Computed values

* TiCuZnSn (Pmmm): DFT (PBEsol) density of states within about 0.2 eV of the Fermi energy 0.423 states/eV per atom, mean Fermi velocity ⟨vF⟩ 4.770 10⁵ m/s, GH 66.69 GPa, polycrystalline Young's modulus (Hill) 168.9 GPa, VRH Poisson's ratio 0.266, longitudinal wave velocity of the polycrystalline aggregate 5.153 km/s